DFT results

Formula; Space group; System; Method; Result
magnesium nickel oxide Mg4NiO5; I4/mmm; temperature: 300; Boltzmann equation in PET-OMat, on a structure that the potential relaxed and DFT didn't; "Tr(κ_L)/3 at 300 K (BTE, ML interatomic potential) 21.29 W/(m K); largest principal value of the lattice thermal conductivity tensor at 300 K (machine learning interatomic potential, phonon BTE) 24.22 W/(m K); lattice thermal conductivity along the least conductive direction at 300 K (BTE, machine-learned potential) 15.42 W/(m K); highest-to-lowest directional ratio of lattice thermal conductivity κ_l at 300 K obtained by solving the BTE with a machine learning potential (MLP) 1.57; isotopically pure mean κ_L at 300 K (MLIP, BTE) 22.59 W/(m K); average phonon linewidth-to-frequency ratio at 300 K from the Boltzmann transport equation with a machine-learned interatomic potential 1.10 %"
Al4 As3 Ge1; P-43m; -; r²SCAN; "shear modulus μ 10 GPa; Young's modulus 27 GPa"
cesium niobium telluride CsNbTe2; P63/mmc; -; r2SCAN+rVV10; "crystal density 6.55 g/cc; energy relative to competing phases 115 meV per atom; E_coh per atom 3.91 eV/atom"
hafnium tantalum carbide HfTaC2; R-3m; -; GGA-PBEsol; resistivity of a square wire of width 8 nm at 300 K 27.9 μΩ cm